crystal  system  method  remark  result
gaseous BBr2⁺  singlet, cation of: boron dibromide  ωB97X-D3(BJ)  -  B-Br distance (center to ligand) 1.760 Å; Br-B-Br angle 180 degrees
perovskite BaTiO3 with 1 Ca for Ba in 8 formula units  stress-free, space group R3m  r²SCAN+rVV10  not checked against measurements; functionals give different space groups  effective coordination number of Ca 10.0; largest displacement of Ca from its ideal site 0.32 Å; mean bond length of Ti 1.951 Å; shortest bond of Ti 1.867 Å; effective coordination number of Ti 5.3; largest displacement of Ti from its ideal site 0.21 Å
gaseous Ru(O2CH)2⁺  cation of: bis(formato)ruthenium  ωB97M-V//ωB97X-D3(BJ)  -  ground-state spin multiplicity 4
amorphous Al2O3/monolayer MoS2 stack  O atom (bonded to 1 H at 0.95 Å and 1 Al at 1.72 Å with an angle of 125°; 0.9 Å into the amorphous Al2O3 from the interface) in a stack  HSE06 on HSE06+D3(BJ) geometries  one small model of the interface  intrinsic-atomic-orbital (IAO) charge of O (ground state) -0.86 e
isolated Al atom on unsupported graphene with a 21.8° tilt GB made up of five- and seven-membered rings  -  rev-vdW-DF2 on r²SCAN+rVV10 geometries  not checked against measurements  barrier to pass through the sheet from where it lands 5.38 eV
am-Al2O3 with a surface OH concentration of 7.2 per nm²  adsorbed product of the step O-H* + HfCl4 → O-HfCl3* + HCl, areal coverage of 0.90 per square nanometer  r²SCAN on r²SCAN+rVV10 geometries  one small patch, and a learned potential made the glass; the surface is metastable, as it has a lower form; the product may have lower forms  shift of the vacuum level by the adsorbate (relative to the adsorbate-free surface) 1.18 eV
bare Ru(0001)  reaction Hf(OtBu)4 → Hf(OtBu)3* + OtBu* (Hf(OtBu)4 = tetrakis(tert-butoxo)hafnium) at a full inhibitor layer of butylphosphonic acid (bound by BuPO3H2 → PC4H10O3* + ½ H2; 5.7 per nm²), 1.57 nm² cell  optB88-vdW//r²SCAN+rVV10  not checked against measurements; a surface atom is drawn up, over an unknown barrier; from a constrained structure, not a true saddle; the reference layer relaxed to a lower form  transition-state energy (relative to the separated reactants) 5.83 eV; activation barrier (from the adsorbed state) 6.93 eV; shift of the transition-state energy by the inhibitor (inhibited less uninhibited surface, each at its best site) 7.76 eV
freestanding (-101)-oriented monoclinic Hf0.5Zr0.5O2 (P21/c) thin film with a thickness of 8 cation layers  alternating Hf and Zr planes, 3 O per surface per 35 Å² cell replaced by 2 F each  r²SCAN+rVV10  not checked against measurements  mean bond length of F bound to 1 cation (at the surface) 1.89 Å; mean Bader charge of F bound to 1 cation (at the surface) -0.67 e; mean bond length of F bound to 2 cations (at the surface) 2.13 Å; mean Bader charge of F bound to 2 cations (at the surface) -0.75 e; mean bond length of O bound to 3 cations (at the surface) 2.07 Å; mean Bader charge of O bound to 3 cations (at the surface) -1.28 e
interstitial hydrogen in amorphous indium tin zinc oxide (In:Sn:Zn = 3:1:2)  q = -1, d(H–In) = 1.77 Å, 1.94 Å, d_min(H···O) = 2.12 Å  DFT (r2SCAN)  a learned potential made the glass; this method's wavenumbers just missed their lab check  highest harmonic wavenumber of H 1642 cm-1; Bader charge of H -0.36 e
CH3CHCH2/Mo(321)  -  detailed balance with unit sticking on optB88-vdW//rev-vdW-DF2  the same calculation in rev-vdW-DF2 missed its lab check on binding energies  log10 of the desorption rate constant in s⁻¹ (200 °C) -0.3; log10 of the desorption rate constant in s⁻¹ (300 °C) 2.8; log10 of the desorption rate constant in s⁻¹ (400 °C) 4.9
gas-phase reaction TaBr5 + SiH4 → TaHBr4 + SiH3Br  -  ωB97M-V//PBE0-D3(BJ)  not checked against measurements  reaction enthalpy at 298 K 25.6 kJ/mol; Gibbs energy of reaction at 298 K and 1 bar 17 kJ/mol; Gibbs energy of reaction at 500 K and 1 bar 11 kJ/mol; Gibbs energy of reaction at 700 K and 1 bar 4 kJ/mol
aqueous cleavage of the Si-O bond of SiH2(SiH3)-OH (a cluster model of silicon) by HF2⁻  3 additional explicit water molecules, 1 M etchant, associative mechanism  PBE0-D3(BJ)/SMD//B3LYP-D4  this method missed its lab check; the change with temperature is unreliable  log10 of the Eyring rate per bond in s⁻¹ (80 °C, 1 mol/L of etchant) 2.8
a free-standing (100) film of 8 cation layers cut from tetragonal (P42/nmc) ZrO2  indexed on a 3.6 × 3.6 × 5.2 Å cell, with 1 × (O replaced by NH) on each face per 37 Å² cell  HSE06 on r²SCAN+rVV10 geometries  not checked against measurements; it may have no barrier to the lower form; only metastable  surface energy (mean of both faces, relative to the crystal and free NH3 and H2O at 0 K) 1.87 J/m2; energy relative to the bulk monoclinic (P21/c) phase and free NH3 and H2O at 0 K 641.0 meV per cation
reactant-side complex (HfCl4 + Si(NH2)(OSiH3)3 → Hf(NH2)Cl3 + SiCl(OSiH3)3, gas phase)  singlet; second reactant: a molecular model of an amino group on oxide; surface modeled: silicon oxynitride  ωB97M-V//ωB97X-D3(BJ)  not checked against measurements  enthalpy at 298 K relative to the separated reactants -127.5 kJ/mol
(001) SnF4  reaction Sn* + 4 F* + 2 Hacac(g) → Sn vacancy + SnF2(acac)2(g) + 2 HF(g) at a top Sn atom (originally bonded to 6 F), 1.65 nm^2 surface supercell  HSE06-D3(BJ)//r²SCAN+rVV10  r2SCAN+rVV10 missed its lab check on which materials etch  overall reaction energy per atom removed 3.11 eV
SiGe (F-43m) with Ga on 0.926% of the Si sites (2.2×10²⁰ cm⁻³)  ordered alloy, periodic array of neutral dopants, at the undoped r2SCAN lattice, no spin-orbit coupling  DFT (r2SCAN)  not checked against measurements  band velocity relative to the undoped band's (corrected for the array's band folding, at the Fermi surface) 0.99; spectral weight kept by the unfolded band (at the Fermi surface) 94 %; share of the band on Ga (at the Fermi surface) 1.7 %; share of the band on the replaced atom before doping (at the Fermi surface) 0.4 %